Simulation summary

Compound	Symmetry	System	Functional	Remark	Substitution energy [eV]
tetragonal FeIr₃	P4/mmm	substitutional Cd on the Ir site (Cd_{Ir}) (site 1 of 2), 1 in every 24 substituted	PBEsol	-	1.03
monoclinic Ca₅Al₄	C2/m	substitutional Cd on the Al site (Cd_{Al}) (next to 1 Al), 1 in every 16 substituted	HSE06	-	-0.08
triclinic MgZn₇S₇Te	P1	substitutional In on the Zn site (In_{Zn}) (site 3 of 7), 1 in every 14 substituted	r²SCAN+SOC	doubtful: it includes the strain energy of another functional's geometry	1.95
orthorhombic Na₂AgP	Cmcm	substitutional Ca on the Na site (Ca_{Na}), 1 in every 16 substituted	MS1	doubtful: it includes the strain energy of another functional's geometry	-0.44
trigonal Ti₃CrAl₂C₂	P3m1	substitutional vanadium on the Ti site (site 3 of 3), 1 in every 12 substituted	r²SCAN+SOC	doubtful: it includes the strain energy of another functional's geometry	0.41
orthorhombic CdZnGeO₄	Imma	substitutional Hg on the Zn site (Hg_{Zn}), 1 in every 4 substituted	LDA	doubtful: it includes the strain energy of another functional's geometry	2.97
Sn5Ge5Si2	P3m1	Al substituting for Ge (site 1 of 5), 1 in 15	LDA	doubtful: it includes the strain energy of another functional's geometry	0.25
MgPd14Sb	P4/mmm	Pt substituting for Pd (site 1 of 5), 1 in 28	PET-MAD-S 1.6 (machine-learned potential)	-	-0.21
NbIr	P4/mmm	Pd substituting for Nb, 1 in 16	PET-MAD-S 1.6 (machine-learned potential)	-	0.49
hexagonal LaAu₅	P6/mmm	substitutional Ta on the La site (Ta_{La}), 1 in every 6 substituted	r2SCAN	-	4.54
monoclinic Ti₂IrSi₂	C2/m	substitutional Ru on the Ir site (Ru_{Ir}), 1 in every 6 substituted	PBEsol	-	0.45
rhombohedral La₃BiO	R-3m	substitutional F on the O site (F_{O}), 1 in every 7 substituted	HSE06	doubtful: it includes the strain energy of another functional's geometry	0.92
orthorhombic Sr₂Ir₃AuGa₄	C222	substitutional Pb on the Ga site (Pb_{Ga}) (site 1 of 3), 1 in every 12 substituted	PET-OMAD-S (machine-learned potential)	-	1.38
triclinic Ti₂NbPd₈	P-1	substitutional Au on the Pd site (Au_{Pd}) (site 1 of 4), 1 in every 24 substituted	LDA	doubtful: it includes the strain energy of another functional's geometry	0.24
Zr3Mo3N4	R32	Ta substituting for Zr, 1 in 12	HSE06	-	0.97
trigonal SnPt₃Se₈	P-3m1	substitutional In on the Pt site (In_{Pt}) (site 1 of 2), 1 in every 9 substituted	PET-MAD-S 1.6 (machine-learned potential)	doubtful: it includes the strain energy of another functional's geometry	0.08
cubic Sc₃GaO	Pm-3m	substitutional F on the O site (F_{O}), 1 in every 7 substituted	SevenNet-0 (machine-learned potential)	-	2.43
monoclinic Sr₃Cu₉Al₂	C2/m	substitutional Fe on the Cu site (Fe_{Cu}) (4-fold site), 1 in every 18 substituted	r²SCAN+rVV10	-	0.66
tetragonal CuHg₂GaS₄	I-4	substitutional In on the Hg site (In_{Hg}) (site 1 of 2), 1 in every 8 substituted	PBEsol	-	-0.09
C15 TiCo₂	-	substitutional Ge on the Co site (Ge_{Co}), 1 in every 16 substituted	HSE06	-	-2.15
hexagonal RbMo₃S₃	P6₃/m	substitutional Cs on the Rb site (Cs_{Rb}), 1 in every 4 substituted	r²SCAN+SOC	-	-0.08
Zr3Pt5	P4/mmm	Y substituting for Zr (14-fold site), 1 in 12	r2SCAN	doubtful	0.14
CaB2C2	I4/mcm	In substituting for Ca, 1 in 8	HSE06	doubtful: it includes the strain energy of another functional's geometry	4.58
hexagonal Sc₃C₂Sb	P6₃/mmc	substitutional Nb on the Sc site (Nb_{Sc}) (3-fold site), 1 in every 18 substituted	r2SCAN	doubtful: the cells may differ in a second way, such as a distortion that only some of them made, so their differences needn't come from the stated change	-1.25